Computed values

formula  space group  case  method  remark  valence band maximum below the vacuum level [eV]  lab value
AlTaO$_4$ (aluminum tantalate)  P2/c, #13  (001) surface, 9.9 Å thick film  DFT (PBE)  -  6.75  -
GaAlS$_3$(100) surface  C2/m, #12  15.1 Å thick film  revPBE  -  6.25  -
Bi$_2$O$_2$S (bismuth oxysulfide)  I4/mmm, #139  (101) surface, 10.9 Å thick film  r2SCAN+D3(BJ)  -  4.89  -
RbInTe$_2$(101) surface  I4/mcm, #140  11.3 Å thick film  HSE06@PBE  -  5.16  -
CuPt-ordered InGaP2  R3m  (11-20) surface, 8.1 Å film  MS2  -  5.51  -
Sr$_2$ZrTiO$_6$(100) surface  I4/m, #87  11.2 Å thick film  DFT (PBEsol)  -  6.17  -
LaScTe3  P3m1  sheet, 1 layer  HSE06 hybrid DFT  doubtful  5.28  -
MoSeTe  P$\bar{3}$m1, #164  two-dimensional crystal, 2 monolayers  RPBE  -  3.97  -
Ga5AlN6  P31m  (10-10) surface, 14.4 Å film  PBE0@PBE  -  7.16  -
rutile hafnium oxide(001) surface  P4$_2$/mnm, #136  4.8 Å thick film  DFT-LDA  -  5.10  -
InAlNSb(11$\bar{2}$0) surface  R3m, #160  3.8 Å thick film  DFT-LDA  -  5.46  -
Bi$_2$Te$_3$ (bismuth telluride)  -  two-dimensional crystal  revTPSS  -  5.45  -
chalcopyrite copper gallium diselenide(110) surface  -  3.9 Å thick film  DFT-LDA  -  5.77  -
ordered In$_{0.6}$Ga$_{0.4}$As(010) surface  Cm, #8  6.4 Å thick film  DFT (PBE)  -  4.95  -
Ge$_5$Si(010) surface  Imm2, #44  H-terminated 12.0 Å slab  DFT (PBEsol)  -  4.36  -
TlBiTe$_2$ (thallium bismuth telluride)  -  (11$\bar{2}$0)-cut slab, ~11 Å thick, outermost Bi replaced by Lu  r2SCAN+rVV10  -  4.64  -
Al$_2$BAs$_3$(11$\bar{2}$0) surface  P3m1, #156  9.5 Å thick film  DFT (PBEsol)  -  5.02  -
antifluorite lithium telluride(111) surface  Fm$\bar{3}$m, #225  11.2 Å thick film  SCAN  -  4.73  -
LiInAsCl(11$\bar{2}$0) surface  R3m, #160  4.2 Å thick film  HSE06@PBE  -  5.87  -
ilmenite-type magnesium metastannate(11$\bar{2}$0) surface  -  8.0 Å thick film  r2SCAN+D3(BJ)-ATM  -  7.05  -
Ga4AsSb3  Cm  (010) surface, 8.5 Å film  HSE06+D3(BJ)  -  5.02  -
AuBr (gold(I) bromide)  P4$_2$/ncm, #138  two-dimensional crystal, 2 monolayers  HSE06@PBE  -  5.74  -
CdZnSSe  R3m  (11-20) surface, 10.0 Å film  DFT (PBE)  -  5.73  -
hexagonal cadmium telluride(11$\bar{2}$0) surface  -  11.5 Å thick film  HSE06@PBE  -  5.75  CdTe (F-43m): ionisation energy = 5.9 eV (photoemission threshold)
ordered In$_{0.2}$Al$_{0.8}$Sb(100) surface  Imm2, #44  4.5 Å thick film  vdW-DF-cx  -  4.99  -
ordered Sc$_{0.75}$Al$_{0.25}$N(11$\bar{2}$0) surface  R$\bar{3}$m, #166  6.2 Å thick film  DFT (PBE)  -  3.65  -
Li$_2$HfN$_2$(10$\bar{1}$1) surface  P$\bar{3}$m1, #164  10.0 Å thick film  optB88-vdW  -  3.71  -
Ga3As2Sb  Imm2  (100) surface, 4.1 Å film  optB88-vdW  -  5.04  -
ordered ZnS$_{0.2}$Se$_{0.8}$(100) surface  I$\bar{4}$m2, #119  7.9 Å thick film  DFT (PBEsol)  -  5.72  -
ordered CdSe$_{0.8}$Te$_{0.2}$(100) surface  I$\bar{4}$m2, #119  4.5 Å thick film  TPSS  -  5.52  -
HgTe  F-43m  (110) surface, 13.8 Å film  HSEsol  -  5.30  HgTe (F-43m): ionisation energy = 5.5 eV (photoelectric threshold)
ordered In$_{0.5}$Ga$_{0.5}$As(100) surface  Pmn2$_1$, #31  4.1 Å thick film  DFT (PBEsol)  -  5.41  -